Calculated properties

Sc4AuIn3 (P4/mmm, no. 123) | AM05 | theoretical band gap: 0.00 eV
β-bismuth tetratitanate, -1% uniaxial strain along [010] | DFT-r2SCAN (remark: without LO-TO splitting) | top optical phonon: 898 cm-1
TiMoSSe3 (P3m1, no. 156), +0.8% biaxial strain in the (0001) plane | r²SCAN+D3(BJ) | lattice constant a: 3.378 Å | lattice constant c: 12.60 Å | density: 5.505 g/cm³ | mean distance to the nearest neighbour: 2.504 Å | shortest distance from Se to its first shell of neighbours: 2.541 Å | longest distance from Se to its first shell of neighbours: 2.569 Å
Hg5S2Te3 (Imm2, no. 44) | PET-OMat-S+D3(BJ) (machine-learned potential) | volume: 31.1 Å³/atom
Ag3Tl3TeSe5 (Cm, no. 8) | r²SCAN+SOC (remark: doubtful: it includes the strain energy of another functional's geometry) | energy of mixing from AgTlSe2 and AgTlTe2 in the R-3m structure: 4.132 meV/atom
δ′-niobium nitride | r²SCAN+rVV10 | density of states within about 0.2 eV of the Fermi level: 0.182 states/eV per atom | mean Fermi velocity: 4.534 10⁵ m/s
SnSTe (P-3m1, no. 164) | optB88-vdW (remark: without LO-TO splitting) | top optical phonon: 265 cm-1
InAl2GaTeSe3 (Cm, no. 8) | r²SCAN+D3(BJ) | mean distance from Ga to its 4 nearest neighbours: 2.543 Å | mean distance from Al to its 4 nearest neighbours: 2.494 Å
Na2Li2SrP2 (R-3m, no. 166) | DFT-HSE06 | theoretical smallest direct gap: 1.930 eV
AlB4N3P2 (Imm2, no. 44) | GFN1-xTB (tight binding) | mean electron mass: 0.59 m_e
strontium aluminum niobate (I4/m, no. 87), -1.2% uniaxial strain along [110] | DFT-PBEsol (remark: without LO-TO splitting) | top optical phonon: 840 cm-1
Y2TiNbGe2 (P-4m2) | DFT-r2SCAN | lattice constant a: 4.021 Å | lattice constant c: 7.815 Å | density: 6.095 g/cm³ | mean distance to the nearest neighbour: 2.829 Å
Ca2Os2Ge2C (C2/m, no. 12), +1.2% shear strain between [010] and [001] | DFT (LDA) | density of states within about 0.2 eV of the Fermi level: 0.347 states/eV per atom
YScCuAg (P4mm, no. 99) | DFT-PBEsol | elastic constant C13: 66.04 GPa | elastic constant C33: 130.6 GPa | elastic constant C44: 39.93 GPa | Drude plasma energy (mean over directions): 4.133 eV | Drude plasma energy (in the basal plane): 4.547 eV | Drude plasma energy (along c): 3.147 eV
LiTlS (P3m1) | MACE-MPA-0 (machine-learned potential) | lowest optical phonon at the zone centre (negative if imaginary): 98.25 cm⁻¹
GdIr2Ga2 (I4/mmm, no. 139) | PBEsol+SOC | density of states within about 0.2 eV of the Fermi level: 0.562 states/eV per atom | largest spin moment on one atom: 6.762 μB | largest orbital moment on one atom, in size: 0.040 μB
Cs2SiCl4Br2 (I4/mmm, no. 139) | DFT (LDA) | lowest optical phonon at the zone centre (negative if imaginary): 55.42 cm⁻¹
MgInGa4O8 (F-43m, no. 216) | DFT-PBEsol | bulk modulus: 168 GPa
Ag3TiF7 (R3m, no. 160), +1% uniaxial strain along [11-20] | HSE12s | theoretical smallest direct gap: 3.900 eV
CdZn7O8 (P3m1, no. 156) | r²SCAN+D3(BJ) | energy of formation: -1.56 eV/atom
NbIrCu4 (F-43m, no. 216) | DFT-PBEsol | lowest optical phonon at the zone centre (negative if imaginary): 95.98 cm⁻¹
CdZn4Se4Te (Cm) | DFT-PBEsol (remark: without LO-TO splitting) | top optical phonon: 220 cm-1
cubic perovskite cesium calcium bromide (Pm-3m, no. 221), +1% uniaxial strain along [001], other dimensions held | AM05 | theoretical smallest direct gap: 4.701 eV
Ra2SeF2 (I4/mmm, no. 139) | DFT-r2SCAN (remark: doubtful) | hole mass (harmonic mean over directions): 0.932 m_e